DFT results

[PBEsol+DMFT] FeAl5Cd (Ama2): largest persistent d-electron local moment in the paramagnet = 0.105 μB, highest instantaneous on-site magnetic moment of the d electrons = 1.652 μB, ratio of the quasiparticle effective mass to the band mass = 1.144
[GW (G0W0@PBEsol)] cubic K2TeCl6, lattice fixed to that of Rb2TeCl6: calculated E_gap = 4.12 eV
[r2SCAN] Pt3CuNiAl3 (I4mm): mean density of states in a window of roughly ±0.4 eV centred on E_F = 0.421 states/eV per atom
[r2SCAN+D3(BJ)-ATM] C4H11NO2S (Pmn21), +2.25% shear strain between [100] and [001]: m_e* = 0.99 m₀
[r2SCAN] Mn2N (P-31m), spins up-up-down (remark: doubtful): mean atomic volume = 10.7 Å³ per atom
[PBEsol] LaAgIn5 (P4/mmm), -0.75% (001) biaxial strain: calculated E_gap = 0.00 eV
[MACE-MPA-0 (machine-learned potential)] Cd4Zn6TeS3Se6 (Pm): formation energy = -0.66 eV atom⁻¹
[PBEsol] NiSi2 (Fm-3m), +0.75% biaxial strain in the (001) plane: mean density of states in a window of roughly ±0.2 eV centred on E_F = 0.299 states/eV per atom, average v_F = 6.642 10⁵ m/s, strain energy = 0.506 meV atom⁻¹, direction-averaged in-plane stress σ_ip (positive for tension) = 1.049 GPa
[HSE06] Ag2ZnSiS4 (Pc), +0.5% uniaxial strain along [001]: longest Si–neighbour distance in the first coordination sphere = 2.135 angstrom, strain averaged over the two transverse directions = -0.167 %
[HSE06] Hg2Be3Se3Te2 (Cm): avg. NN distance at the Be site (4 neighbors) = 2.362 angstrom
[LDA] TiIr5 (F-43m): mean atomic volume = 14.9 Å³ per atom
[PBEsol] BeSe (P63/mmc), pressurized to 2 GPa: mean atomic volume = 14.2 Å³ per atom
[r2SCAN] B19 MoRh, (100) biaxial strain, ε_∥ = +2%, ε_⊥ = 0: calculated E_gap = 0.00 eV; vs expt.: unstrained MoRh (phase not stated): band gap = 0 eV (a metal, no gap)
[SevenNet-l3i5 (machine-learned potential)] Ca5S4Se (C2/m): mean atomic volume = 24.0 Å³ per atom
[r2SCAN+D3(BJ)] C10H8Cl2AgI2N2 (P-1), -3.6% (001) biaxial strain: calculated E_gap = 0.00 eV
[HSE06] LiLa2TaO6 (P21/c), +2.4% shear strain between [100] and [010]: mean nearest-neighbor separation = 2.081 angstrom, shortest bond length from Ta to its first coordination sphere = 1.973 angstrom, longest Ta–neighbour distance in the first coordination sphere = 1.994 angstrom
[PBEsol] Pr2Fe2O3Se2 (I4/mmm), -1.5% (001) biaxial strain: strain along the (001) plane normal = 1.317 %
[PBEsol] TiMnCoGa (F-43m), -0.8% (001) biaxial strain: volumetric mass density = 8.024 g/cc, mean nearest-neighbor separation = 2.496 angstrom, shortest bond length from Mn to its first coordination sphere = 2.496 angstrom, longest Mn–neighbour distance in the first coordination sphere = 2.496 angstrom, strain along the (001) plane normal = 0.846 %
[AM05] Sn2BO3Br (P321), lattice fixed to that of Pb2BO3Br: elastic modulus C33 = 26.72 GPa, elastic modulus C44 = 6.97 GPa, Poisson's ratio (Hill) = 0.287, longitudinal sound velocity v_l (polycrystalline) = 3.003 km/s, S-wave velocity of the polycrystalline material = 1.643 km/s, Debye temperature from elastic constants = 197.4 K
[PET-OMat-S (machine-learned potential)] La2Ni3MnPb4 (P-4m2) (remark: not the ground state): formation energy = -0.20 eV atom⁻¹
[r2SCAN] Pb7S3SeTe3 (R3m), -3% biaxial strain in the (10-10) plane: mean atomic volume = 29.4 Å³ per atom
[WC] VMn2Si (P4/mmm), (001) biaxial strain, ε_∥ = +3%, ε_⊥ = 0: magnetic moment per atom = 0.23 μ_B/atom
[LDA] VTeS (P2/m), spins alternating (001) planes: mean density of states in a window of roughly ±0.4 eV centred on E_F = 0.707 states/eV per atom, maximum spin magnetic moment on a single atom = 1.149 μB
[optPBE-vdW] LaVS4 (I41/a): orientationally averaged effective hole mass (harmonic average) = 1.542 m₀, Hill-averaged shear modulus G_H = 16.34 GPa, VRH-averaged elastic modulus E = 44.98 GPa, elastic modulus C11 = 86.37 GPa, elastic modulus C12 = 49.53 GPa